Ba$_2$Au$_{17}$ (space group #166) was studied in r²SCAN, where its total magnetic moment per atom equals 0.00 μB/atom. Within HSE06, La3Al5O12 (space group Ia-3d) is found to have a total magnetic moment per atom of 0.00 μB/atom. Fe$_3$Ga$_2$ (space group #166) (double counting: fixed, bands: pbesol, kelvin: 600) was studied in PBEsol+DMFT at 600 K with a fixed double counting, paramagnetic, where its DMFT gap in the paramagnetic phase equals 0.0 eV, its correlation-induced mass enhancement calculated with DMFT equals 3.80, its Sommerfeld coefficient γ per formula unit from DMFT equals 98.9 mJ/(mol K²), its largest PM-state long-lived site magnetic moment along one axis calculated with DMFT equals 1.50 Bohr magnetons and its highest DMFT-calculated instantaneous local moment along the quantization axis equals 2.20 Bohr magnetons. Within r²SCAN+rVV10, HCl phase III is found to have a bulk modulus B$_0$ of 8 GPa. In the lab, HCl (solid) shows a bulk modulus of 0.79 GPa. YTiSi (space group #129) was studied in r²SCAN+DMFT at 600 K with a fixed double counting, where its minimum of the magnetic-ion character at the VBM and at the CBM (DMFT, 0 if gapless or if the gap is set by a wide band) equals 0.00 %. CoZnGa (space group P4/nmm) was studied in r²SCAN, where its E$_f$ equals -0.03 eV atom⁻¹. Within r²SCAN, the (001) surface of Ti$_5$ON$_4$ (space group #71) is found to have a surface energy per unit area of 1.83 J m-2. BN (space group P63/mmc) was studied in derived from diffusion Monte Carlo on cohesion (with LDA's fixed nodes) and from the RPA on formation and cohesion (on r²SCAN's orbitals), where its amount by which the random phase approximation underestimates the cohesive energy equals 0.34 eV atom⁻¹. ordered Sr$_{0.2}$Ca$_{0.8}$O (space group #166) was studied in HSE06, where its theoretical VBM–CBM gap equals 5.05 eV. ZnIn$_2$SiN$_4$ (space group #121) was studied in r²SCAN, where its G equals 79 GPa and its Young modulus equals 206 GPa. Within r²SCAN, W$_4$MoO$_{12}$ (space group #12) is found to have a V/N of 11.7 Å^3/atom. Within HSE06, InAlTe$_3$ (space group #9) is found to have a band strength A of the most intense infrared absorption with the HSE06 hybrid functional of 256 km/mol per formula unit, a volume-normalized sum of all IR mode intensities calculated with HSE06 of 6.51 km/mol per Å³, a fraction of the total IR intensity in the strongest line (HSE06) of 23 % and a highest Γ-point phonon frequency without LO–TO splitting (HSE06) of 351 1/cm.